Relaxed structures from a DFT study of the etch step *YF + *O + HF(g) + HF(g) → *YF-F + *O-H + HF(g) (HF splitting its H-F bond over YF and O, with a second HF as the proton's relay) on fluorinated bixbyite Y2O3(111), with 3.1 bridging F per nm²

They can include metastable forms, forms that only their symmetry keeps from distorting, and reference structures, such as a clean host or a free molecule. Many lattices were held, and may come from another functional. Learned potentials proposed many of the starting structures, and made any amorphous part.

A slab (14 F, 2 H, 66 O and 48 Y atoms), relaxed in r2SCAN+rVV10 with the first 43 atoms held:
130
Lattice="14.9658 0 0 -7.4829 12.9608 0 0 0 25" pbc="T T F"
F 4.047 0.017 6.001
F 12.923 3.493 6
F 5.474 9.456 6.006
F 0.049 6.609 6.212
F -1.782 9.61 6.212
F 1.732 9.696 6.212
O 3.622 6.319 6.573
O -3.82 6.661 6.574
O 0.197 12.935 6.573
O 10.936 0.109 6.799
O 9.258 3.16 6.781
O 2.113 3.43 6.799
O 5.593 3.358 6.781
O 7.597 6.435 6.781
O 9.4 9.412 6.8
Y -1.973 5.538 7.064
Y 3.67 8.479 7.064
Y -1.698 11.896 7.064
Y 3.773 2.04 7.223
Y 7.346 2.067 7.154
Y 11.31 2.242 7.223
Y 9.499 5.325 7.154
Y 5.602 5.561 7.154
Y 7.366 8.671 7.223
Y 0 8.637 7.348
Y 1.765 5.469 7.401
Y -3.626 8.694 7.401
Y 1.86 11.75 7.402
Y 0.272 2.369 7.498
Y -5.563 11.536 7.499
Y 5.291 12.004 7.497
O 1.866 0.789 7.745
O 13.347 1.215 7.743
O 7.237 10.947 7.746
O 5.519 0.789 8.097
O 11.52 4.381 8.097
O -0.263 4.499 8.07
O 5.409 7.783 8.095
O 3.713 10.479 8.072
O -3.451 10.934 8.072
O -1.658 7.551 8.281
O 1.77 7.746 8.28
O -0.112 10.617 8.281
O 7.599 2.304 9.321
O 5.704 5.22 9.305
O 9.162 5.393 9.308
O 11.021 1.936 9.483
O 3.655 2.433 9.466
O 7.767 8.573 9.461
O 2.039 5.156 9.616
O -4.044 8.609 9.617
O 1.997 12.155 9.632
O 0.247 2.145 9.716
O -5.754 11.672 9.716
O 5.507 12.1 9.712
Y 2.115 0.936 10.094
Y 13.093 1.357 10.096
Y 7.237 10.655 10.093
Y 5.644 1.321 10.203
Y 10.985 4.193 10.186
Y 5.831 7.405 10.189
Y 0.001 4.328 10.291
Y -3.743 10.793 10.295
Y 3.737 10.791 10.285
Y 7.487 4.31 10.358
Y 9.124 1.198 10.541
Y 3.962 4.433 10.45
Y 1.868 7.305 10.515
Y 9.334 7.299 10.47
Y -2.111 7.689 10.508
Y 0.22 10.946 10.528
O -0.231 6.491 10.881
O 1.974 9.528 10.891
O -1.758 9.911 10.888
O 4.02 0.017 10.986
O 12.937 3.48 10.987
O 5.494 9.449 10.983
O 7.207 0.053 11.207
O 11.307 6.199 11.175
O 3.925 6.697 11.167
O 5.799 3.218 11.413
O 9.281 3.388 11.425
O 7.386 6.321 11.391
O 13.189 0.873 12.33
O 1.631 1.104 12.324
O 7.612 10.981 12.329
O 0.27 4.133 12.505
O -4.073 10.662 12.497
O 3.832 11.157 12.458
O 3.42 4.281 12.555
O 9.456 7.842 12.57
O 9.485 0.853 12.7
O 1.623 7.474 12.843
O -1.843 7.805 12.828
O 0.185 10.608 12.871
Y -0.221 6.259 13.123
Y 2.21 9.68 13.143
Y -2.002 10.009 13.133
Y -1.736 3.16 13.19
Y 5.64 9.861 13.188
Y -3.878 12.905 13.194
Y 7.481 12.956 13.26
Y 3.614 6.458 13.4
Y -3.736 6.603 13.402
Y 5.327 3.417 13.511
Y 7.633 6.578 13.542
Y 11.326 0.118 13.565
Y 1.923 3.088 13.555
Y 9.461 3.101 13.564
Y 9.179 9.725 13.554
Y 0.132 12.737 13.584
O -2.084 5.196 13.81
O 4.026 8.574 13.804
O -1.973 12.139 13.774
O 9.412 5.287 13.918
O 5.662 5.546 13.887
O 3.772 1.985 14.047
O 7.334 2.363 14.036
O 11.4 2.306 14.063
O 7.29 8.679 14.061
F -0.051 2.033 14.409
F 5.759 11.895 14.414
F -5.702 11.992 14.406
F 1.872 5.215 14.548
F -3.874 8.751 14.528
F 2.211 11.673 14.464
H 7.195 2.301 15.012
F 7.711 0.107 15.741
H 7.171 1.135 16.354
F 6.812 2.059 16.6

A slab (14 F, 2 H, 66 O and 48 Y atoms), relaxed in r2SCAN+rVV10 with the first 43 atoms held:
130
Lattice="14.9658 0 0 -7.4829 12.9608 0 0 0 25" pbc="T T F"
F 4.047 0.017 6.001
F 12.923 3.493 6
F 5.474 9.456 6.006
F 0.049 6.609 6.212
F -1.782 9.61 6.212
F 1.732 9.696 6.212
O 3.622 6.319 6.573
O -3.82 6.661 6.574
O 0.197 12.935 6.573
O 10.936 0.109 6.799
O 9.258 3.16 6.781
O 2.113 3.43 6.799
O 5.593 3.358 6.781
O 7.597 6.435 6.781
O 9.4 9.412 6.8
Y -1.973 5.538 7.064
Y 3.67 8.479 7.064
Y -1.698 11.896 7.064
Y 3.773 2.04 7.223
Y 7.346 2.067 7.154
Y 11.31 2.242 7.223
Y 9.499 5.325 7.154
Y 5.602 5.561 7.154
Y 7.366 8.671 7.223
Y 0 8.637 7.348
Y 1.765 5.469 7.401
Y -3.626 8.694 7.401
Y 1.86 11.75 7.402
Y 0.272 2.369 7.498
Y -5.563 11.536 7.499
Y 5.291 12.004 7.497
O 1.866 0.789 7.745
O 13.347 1.215 7.743
O 7.237 10.947 7.746
O 5.519 0.789 8.097
O 11.52 4.381 8.097
O -0.263 4.499 8.07
O 5.409 7.783 8.095
O 3.713 10.479 8.072
O -3.451 10.934 8.072
O -1.658 7.551 8.281
O 1.77 7.746 8.28
O -0.112 10.617 8.281
O 7.595 2.299 9.32
O 5.709 5.223 9.306
O 9.164 5.388 9.312
O 11.021 1.935 9.49
O 3.659 2.431 9.468
O 7.764 8.576 9.468
O 2.055 5.164 9.607
O -4.052 8.604 9.615
O 1.986 12.153 9.629
O 0.259 2.148 9.715
O -5.756 11.675 9.717
O 5.509 12.102 9.709
Y 2.115 0.936 10.099
Y 13.102 1.359 10.102
Y 7.234 10.659 10.098
Y 5.641 1.32 10.198
Y 10.979 4.177 10.2
Y 5.832 7.413 10.192
Y 0.02 4.339 10.277
Y -3.748 10.791 10.291
Y 3.737 10.818 10.302
Y 7.495 4.306 10.365
Y 3.969 4.435 10.444
Y 9.127 1.201 10.534
Y 1.881 7.308 10.512
Y 9.331 7.293 10.476
Y -2.121 7.68 10.501
Y 0.216 10.923 10.51
O -1.998 3.502 10.947
O -0.223 6.508 10.867
O 1.984 9.53 10.889
O -1.771 9.9 10.877
O 4.023 0.014 10.992
O 5.484 9.462 10.993
O 7.189 0.029 11.209
O 11.3 6.188 11.18
O 3.933 6.696 11.171
O 5.809 3.211 11.413
O 7.384 6.322 11.395
O 9.257 3.376 11.45
O 13.23 0.875 12.317
O 1.648 1.104 12.335
O 7.611 10.982 12.338
O 0.325 4.169 12.488
O 3.439 4.277 12.549
O -4.083 10.663 12.492
O 3.816 11.193 12.493
O 9.458 7.829 12.583
O 9.456 0.817 12.671
O 1.636 7.469 12.849
O -1.858 7.798 12.814
O 0.158 10.575 12.84
Y -1.68 3.179 13.137
Y -0.221 6.281 13.105
Y 2.209 9.677 13.14
Y -2.031 9.986 13.127
Y 5.631 9.887 13.197
Y -3.884 12.902 13.197
Y 14.957 0.002 13.269
Y 3.627 6.46 13.406
Y -3.737 6.568 13.403
Y 5.326 3.42 13.499
Y 7.639 6.577 13.546
Y 0.104 12.691 13.495
Y 9.452 3.046 13.625
Y 1.941 3.094 13.559
Y 9.171 9.722 13.554
Y 11.255 0.167 13.656
O 11.446 2.388 13.841
O -2.048 5.208 13.811
O 4.026 8.581 13.808
O -1.978 12.118 13.804
O 9.4 5.262 13.941
O 5.673 5.539 13.908
O 3.788 1.983 14.072
O 7.261 2.286 14.102
O 7.283 8.682 14.064
F -0.026 2.052 14.409
F 5.746 11.922 14.433
F -5.691 11.984 14.415
F -3.858 8.76 14.521
F 2.101 11.622 14.462
F 1.961 5.193 14.589
H 7.192 1.947 15.01
F 9.767 1.235 15.449
H 8.795 0.69 15.722
F 7.754 0.243 15.765

A slab (13 F, 1 H, 66 O and 48 Y atoms), relaxed in r2SCAN+rVV10 with the first 43 atoms held:
128
Lattice="14.9658 0 0 -7.4829 12.9608 0 0 0 25" pbc="T T F"
F 4.047 0.017 6.001
F 12.923 3.493 6
F 5.474 9.456 6.006
F 0.049 6.609 6.212
F -1.782 9.61 6.212
F 1.732 9.696 6.212
O 3.622 6.319 6.573
O -3.82 6.661 6.574
O 0.197 12.935 6.573
O 10.936 0.109 6.799
O 9.258 3.16 6.781
O 2.113 3.43 6.799
O 5.593 3.358 6.781
O 7.597 6.435 6.781
O 9.4 9.412 6.8
Y -1.973 5.538 7.064
Y 3.67 8.479 7.064
Y -1.698 11.896 7.064
Y 3.773 2.04 7.223
Y 7.346 2.067 7.154
Y 11.31 2.242 7.223
Y 9.499 5.325 7.154
Y 5.602 5.561 7.154
Y 7.366 8.671 7.223
Y 0 8.637 7.348
Y 1.765 5.469 7.401
Y -3.626 8.694 7.401
Y 1.86 11.75 7.402
Y 0.272 2.369 7.498
Y -5.563 11.536 7.499
Y 5.291 12.004 7.497
O 1.866 0.789 7.745
O 13.347 1.215 7.743
O 7.237 10.947 7.746
O 5.519 0.789 8.097
O 11.52 4.381 8.097
O -0.263 4.499 8.07
O 5.409 7.783 8.095
O 3.713 10.479 8.072
O -3.451 10.934 8.072
O -1.658 7.551 8.281
O 1.77 7.746 8.28
O -0.112 10.617 8.281
O 7.597 2.305 9.321
O 5.705 5.223 9.305
O 9.161 5.393 9.308
O 11.022 1.936 9.481
O 3.655 2.431 9.465
O 7.767 8.574 9.461
O 2.036 5.156 9.614
O -4.044 8.611 9.618
O 1.995 12.154 9.63
O 0.248 2.143 9.719
O -5.752 11.673 9.718
O 5.509 12.1 9.712
Y 2.116 0.936 10.097
Y 13.092 1.356 10.099
Y 7.237 10.655 10.094
Y 5.645 1.325 10.203
Y 10.983 4.192 10.188
Y 5.831 7.406 10.189
Y -0.001 4.326 10.291
Y -3.742 10.794 10.296
Y 3.738 10.795 10.286
Y 7.487 4.31 10.362
Y 3.96 4.434 10.445
Y 9.128 1.201 10.534
Y 1.865 7.302 10.511
Y 9.334 7.299 10.47
Y -2.112 7.688 10.508
Y 0.221 10.939 10.519
O -0.234 6.488 10.88
O 1.977 9.526 10.883
O -1.76 9.91 10.887
O 4.026 0.019 10.995
O 12.935 3.478 10.987
O 5.496 9.451 10.985
O 7.208 0.046 11.209
O 11.307 6.2 11.174
O 3.923 6.7 11.161
O 5.787 3.226 11.404
O 9.281 3.39 11.429
O 7.388 6.323 11.392
O 13.188 0.871 12.335
O 1.639 1.102 12.33
O 7.614 10.981 12.331
O 0.266 4.129 12.505
O 3.403 4.288 12.547
O -4.066 10.671 12.502
O 3.834 11.159 12.462
O 9.459 7.847 12.569
O 9.495 0.846 12.68
O 1.62 7.472 12.839
O -1.842 7.804 12.828
O 0.182 10.586 12.863
Y -0.222 6.254 13.123
Y 2.213 9.67 13.135
Y -2.004 10.003 13.135
Y -1.742 3.156 13.192
Y 5.641 9.863 13.19
Y -3.863 12.91 13.203
Y 7.481 12.956 13.262
Y 3.609 6.462 13.394
Y -3.735 6.6 13.4
Y 5.321 3.438 13.507
Y 7.634 6.579 13.543
Y 0.157 12.714 13.548
Y 11.313 0.118 13.583
Y 1.919 3.089 13.553
Y 9.452 3.099 13.577
Y 9.181 9.729 13.553
O -2.083 5.195 13.813
O 4.027 8.574 13.804
O -1.955 12.135 13.814
O 9.419 5.293 13.919
O 5.651 5.571 13.886
O 7.3 2.52 14.047
O 3.775 1.993 14.065
O 11.401 2.301 14.068
O 7.295 8.681 14.067
F -0.052 2.032 14.412
F 5.761 11.893 14.419
F -5.695 11.995 14.409
F -3.867 8.759 14.529
F 2.191 11.626 14.461
F 1.861 5.216 14.551
H 7.43 1.96 14.859
F 8.06 0.651 15.465

A slab (13 F, 1 H, 66 O and 48 Y atoms), relaxed in r2SCAN+rVV10 with the first 43 atoms held:
128
Lattice="14.9658 0 0 -7.4829 12.9608 0 0 0 25" pbc="T T F"
F 4.047 0.017 6.001
F 12.923 3.493 6
F 5.474 9.456 6.006
F 0.049 6.609 6.212
F -1.782 9.61 6.212
F 1.732 9.696 6.212
O 3.622 6.319 6.573
O -3.82 6.661 6.574
O 0.197 12.935 6.573
O 10.936 0.109 6.799
O 9.258 3.16 6.781
O 2.113 3.43 6.799
O 5.593 3.358 6.781
O 7.597 6.435 6.781
O 9.4 9.412 6.8
Y -1.973 5.538 7.064
Y 3.67 8.479 7.064
Y -1.698 11.896 7.064
Y 3.773 2.04 7.223
Y 7.346 2.067 7.154
Y 11.31 2.242 7.223
Y 9.499 5.325 7.154
Y 5.602 5.561 7.154
Y 7.366 8.671 7.223
Y 0 8.637 7.348
Y 1.765 5.469 7.401
Y -3.626 8.694 7.401
Y 1.86 11.75 7.402
Y 0.272 2.369 7.498
Y -5.563 11.536 7.499
Y 5.291 12.004 7.497
O 1.866 0.789 7.745
O 13.347 1.215 7.743
O 7.237 10.947 7.746
O 5.519 0.789 8.097
O 11.52 4.381 8.097
O -0.263 4.499 8.07
O 5.409 7.783 8.095
O 3.713 10.479 8.072
O -3.451 10.934 8.072
O -1.658 7.551 8.281
O 1.77 7.746 8.28
O -0.112 10.617 8.281
O 7.598 2.303 9.321
O 5.706 5.222 9.305
O 9.161 5.393 9.307
O 11.022 1.936 9.482
O 3.655 2.432 9.465
O 7.767 8.575 9.46
O 2.036 5.156 9.614
O -4.045 8.611 9.617
O 1.995 12.154 9.629
O 0.248 2.143 9.719
O -5.752 11.673 9.717
O 5.509 12.1 9.712
Y 2.116 0.935 10.097
Y 13.092 1.356 10.1
Y 7.237 10.656 10.094
Y 5.646 1.324 10.204
Y 10.983 4.193 10.188
Y 5.83 7.406 10.189
Y -0.001 4.325 10.292
Y -3.742 10.794 10.295
Y 3.738 10.795 10.286
Y 7.487 4.31 10.362
Y 3.96 4.434 10.446
Y 9.127 1.201 10.537
Y 1.866 7.301 10.511
Y 9.333 7.299 10.469
Y -2.113 7.688 10.507
Y 0.222 10.939 10.518
O -0.235 6.489 10.879
O 1.976 9.526 10.883
O -1.76 9.91 10.885
O 4.026 0.019 10.993
O 12.936 3.478 10.988
O 5.495 9.451 10.985
O 7.209 0.046 11.208
O 11.306 6.2 11.174
O 3.923 6.699 11.162
O 5.79 3.225 11.406
O 9.281 3.39 11.429
O 7.387 6.324 11.391
O 13.187 0.872 12.336
O 1.639 1.102 12.329
O 7.614 10.983 12.33
O 0.268 4.133 12.507
O 3.405 4.287 12.546
O -4.067 10.67 12.501
O 3.832 11.16 12.462
O 9.458 7.85 12.567
O 9.493 0.849 12.685
O 1.619 7.47 12.841
O -1.844 7.806 12.827
O 0.182 10.586 12.863
Y -0.227 6.257 13.12
Y 2.212 9.669 13.135
Y -2.003 10.005 13.132
Y -1.741 3.157 13.193
Y 5.64 9.863 13.189
Y -3.863 12.909 13.202
Y 7.482 12.957 13.262
Y 3.609 6.459 13.396
Y -3.737 6.602 13.4
Y 5.327 3.436 13.509
Y 7.636 6.58 13.542
Y 0.156 12.713 13.55
Y 11.315 0.118 13.582
Y 1.922 3.09 13.555
Y 9.453 3.102 13.577
Y 9.181 9.73 13.553
O -2.086 5.196 13.813
O 4.027 8.574 13.804
O -1.957 12.133 13.814
O 9.42 5.295 13.923
O 5.653 5.569 13.88
O 3.777 1.991 14.06
O 11.401 2.302 14.067
O 7.307 2.519 14.058
O 7.293 8.682 14.064
F -0.05 2.032 14.413
F 5.761 11.893 14.419
F -5.695 11.996 14.409
F -3.87 8.757 14.529
F 2.189 11.63 14.46
F 1.878 5.211 14.559
H 7.425 1.95 14.868
F 8.007 0.633 15.483
